Simulation summary

With DFT-r2SCAN, we obtain for a complex of added H and an N dangling bond (two Si nearest neighbors) in the vicinity of the Si3N4/Si(001) interface (3.4 angstroms inside the Si3N4 (amorphous) from interface 1) (remark: one site in one model; shallow levels aren't counted; a lower structure may be missing) a thermodynamically stable charge state across the entire band gap of Si of 0.00 e. Calculations on an In atom (bonded to 6 O at 2.07 to 2.64 Å) in amorphous mixed oxide of indium, gallium and zinc in the atomic proportions 2:1:2 (non-defective cell, melt-quench realization 4) with r²SCAN with semicore states (remark: such values missed their lab check, which had only other elements; a learned potential made the glass) yield a nuclear quadrupole interaction constant C_Q(¹¹⁵In) of 174 MHz. Calculations on gaseous MoF(OH)⁺ (quartet, cation of: fluoro(hydroxo)molybdenum) with ωB97X-D3(BJ) yield a ZPE correction of 0.412 eV. Calculations on surface decomposition of CH3CH2CH2C* to CH3CH2CHC* + H* on the Si termination of tetragonal-phase WSi2(112) with harmonic transition-state theory on rev-vdW-DF2 (remark: this method missed its lab check on barriers) yield a base-10 logarithm of the forward reaction rate constant in s⁻¹ at 200 °C of 3.0, a base-10 logarithm of the forward reaction rate constant in s⁻¹ at 300 °C of 4.8, a base-10 logarithm of the forward reaction rate constant in s⁻¹ at 400 °C of 6.1 and a log₁₀(k_−1/s⁻¹), reverse step, per site with θ = 1 for each reacting adsorbate, T = 300 °C of 5.1. Calculations on [Au(H2O)2]⁺(aq) + NH2OH(aq) ⇌ [Au(NH2OH)(H2O)]⁺(aq) + H2O (ligand, in any protonation state: hydroxylamine) with ωB97M-V/SMD//B3LYP-D4 with 12 explicit outer waters (remark: this method missed its lab check; the method's mean absolute error on like measurements is 1.8 log units) yield a log K for binding at 25 °C of 9.3 and a Δ_rG⦵(25 °C) of -52.9 kJ/mol. With HSE06-D3(BJ)//r²SCAN+rVV10, we obtain for the reaction Hf(NMe2)4 → HfC8H24N4(H)* (in which the surface's O-H bond parts, with what it took from the surface in brackets; Hf(NMe2)4 = tetrakis(dimethylamido)hafnium) at a full inhibitor layer of methanesulfonic acid (bound by MeSO3H + OH* → CH3SO3* + H2O; 4.2 per nm²), less one molecule per cell, on OH-terminated amorphous HfO2 (6.7 OH nm⁻²) (1.19 nm² supercell) (remark: not checked against measurements; one patch of a glass that a learned potential made; the reference layer relaxed to a lower form) a ΔE_r for forming the adsorbed products from the non-interacting reactants of -1.22 eV. With DFT-r2SCAN, we obtain for an O atom (bonded to 1 In, 1 Ga and 1 Zn; to 2 In and 1 Zn without the defect; 2.55 Å from the defect) at interstitial H (charge -1; as H on metal; nearest metals In at 1.8 Å, In at 2.0 Å, Ga at 2.7 Å, Zn at 2.7 Å and Zn at 3.0 Å) in amorphous InGaZnO4 (remark: not checked against measurements; a learned potential made the glass; usually not the lowest form at this charge; includes a lasting rearrangement of the glass; without the cell's charged background, about 0.2 eV higher per unit of positive charge; with the core hole its sign may differ) an O 1s binding energy shift in the initial-state approximation, relative to the O mean in the pristine film of -0.69 eV and an initial-state chemical shift of the O 1s XPS binding energy from the same atom's defect-free value of -0.11 eV. Calculations on the reaction O-[C4H12NSi]* + Ru(EtCp)2 → O-Ru(EtCp)* + [C4H12NSi]EtCp (Ru(EtCp)2 = bis(ethylcyclopentadienyl)ruthenium) at a full inhibitor layer of bis(dimethylamino)dimethylsilane (bound by SiMe2(NMe2)2 + H* → SiC4H12N* + C2H7N; 1.4 per nm²) on Cu2O(100) with 5.6 bridging OH/nm² (model of native copper oxide) (1.43 nm² slab cell, gas phase at 10 Pa) with transition-state theory on r²SCAN+rVV10 (remark: not checked against measurements; from a constrained structure, not a true saddle; the final products' energy is unknown; with estimated vibrations) yield a log10 of the net rate per site in s⁻¹ at 150 °C, for this reaction in the absence of competing ones of -44.7, a log10 of the net rate per site in s⁻¹ at 250 °C, for this reaction in the absence of competing ones of -36.5 and a log10 of the net rate per site in s⁻¹ at 350 °C, for this reaction in the absence of competing ones of -30.8.